Computed values

When a Si vacancy with 3 N in place of 3 C beside it near the interface of nitrided SiO2 on the polar faces of 4H-SiC (3.2 Å deep on the 4H-SiC side of interface 1, nitrided SiO₂/Si-face 4H-SiC(0001)) is calculated with hybrid DFT (HSE06) (remark: one site in one model; this method missed its lab check), the +1/0 trap level above the valence band edge of 4H-SiC is 1.49 eV and the 0/-1 trap level above the valence band edge of 4H-SiC is 1.56 eV.